{"formula": "La2FeZnC", "sg": "P4/mmm", "case": "Ni substituting for Zn, 1 in 6", "xc": "AM05", "remark": "doubtful", "total magnetic moment per cell [μ_B]": 2.86}
{"formula": "GaNi8Pt2", "sg": "C2/m", "case": "(110) face, 10.4 Å film", "xc": "DFT-PBEsol", "net spin moment [Bohr magnetons per atom]": 0.39}